## amorphous InGaZnO4 (cooled at 3 K/ps), O atom (bonded to 2 Ga and 1 Zn; 2.41 Å from the defect) at an O vacancy (charge +2; the missing O was bonded to 2 Ga and 1 Zn; nearest metals Ga at 1.9 Å, Ga at 2.0 Å, Zn at 2.7 Å, Zn at 2.8 Å and Zn at 3.2 Å)
DFT (r2SCAN) results
remark: such values missed their lab check; a learned potential made the glass
quadrupole coupling C_Q of ¹⁷O: 6.05 MHz
field-gradient asymmetry η: 0.62